Simulation summary

S diffusion within the Σ5 symmetric tilt grain boundary with (210) boundary plane and [001] tilt axis in fcc Cu / r2SCAN (remark: this method missed its lab check) / energy of the segregated solute minus that at its most stable site in bulk Cu -1.15 eV